First-principles data

We ran TPSS on RbLiCrO₄ (P6₃) and found that its ΔHf is -1.99 eV atom⁻¹.
We ran vdW-DF2 on BaGa₂Se₄ (Cccm) (+1.5% biaxial strain in the (010) plane) and found that its average volume per atom is 32.9 Å3/atom.
We ran PBEsol on Fe₃N₈ (R-3m) (spins parallel) and found that its average volume per atom is 8.8 Å3/atom.
We ran PBEsol on CrMnPd₆ (P4/mmm) and found that its average volume per atom is 14.1 Å3/atom.
We ran PBEsol on Y₂Pt₄PbGa (P-3m1) and found that its DOS within ~0.4 eV of EF is 0.473 states/eV per atom.
When TaMo₈ (I4/mmm) (+0.5% biaxial strain in the (100) plane) is calculated with EAM (force field), the average volume per atom is 15.9 Å3/atom.
We ran B3PW91 on Sc₅CuSe₆S₂ (R3m) and found that its calculated Eg^dir is 2.277 eV.
When NbIrSi (Pnma) is calculated with rSCAN, the DOS within ~0.4 eV of EF is 0.340 states/eV per atom.